compound  case  method  remark  Q_Bader of Ir (ground state) [e]  Bader charge of Ir with the core hole (hole charge included) [e]
Ir(111) with one fcc-bound O atom per four top-layer Ir atoms (2×2 periodicity)  surface Ir atom (bonded to O and 9 Ir, and to Zn of the adsorbate; 1.2 Å below the adsorbate-free surface's top heavy atom; one of 3 alike) beside reacted ZnEt2 (split into C2H5Zn (on Ir) and C2H5 (on Ir)), adsorption density 0.98 nm⁻²  r2SCAN on r2SCAN+rVV10 geometries  other products may be lower  0.13  -0.03